{"compound": "Co2NiSi2", "space_group": "Pmma", "method": "mBEEF", "density of states within about 0.4 eV of the Fermi energy [states/eV per atom]": 0.510}
{"compound": "CdPb2S2Se", "space_group": "P1", "method": "HISS", "remark": "doubtful", "effective mass of electrons [mₑ]": 0.23}
{"compound": "(001)-oriented CoMo5Ta6 surface", "space_group": "Immm", "system": "20.2 Å thin film", "method": "optPBE-vdW", "density of states within about 0.2 eV of the Fermi energy [states/eV per atom]": 0.755}
{"compound": "CdSr2O3", "space_group": "Imm2", "system": "Ga on the Cd site (Ga_Cd), 1 out of 5", "method": "DFT (PBEsol)", "cell length a [Å]": 3.595, "unit-cell edge length b [Å]": 14.67, "lattice parameter c [Å]": 3.605, "doped-site bond distance d_avg, averaged over the 6 nearest neighbours [Å]": 2.169, "volumetric strain based on volume per atom [%]": 2.073}